First-principles data

## Hf2Si (space group I4/mcm), substitutional Ba impurity at the Hf site, 1/16 substitution
N12 results
density of states within about 0.4 eV of the Fermi level: 0.607 states/eV per atom

## HfCo6Zn5 (space group Cmmm), (010) surface, 6.1 Å film
PBEsol+SOC results
density of states within about 0.2 eV of the Fermi level: 1.262 states/eV per atom
largest spin moment on one atom: 0.720 μB
largest orbital moment on one atom, in size: 0.077 μB

## Mg4MnSTe4 (space group I-4), (100) facet, 9.8-Å-thick slab
DFT-HSE06 results
electron affinity: 3.87 eV

## HfTi2O (space group Cmmm)
DFT-r2SCAN results
density of states within about 0.2 eV of the Fermi level: 0.472 states/eV per atom
mean Fermi velocity: 3.643 10⁵ m/s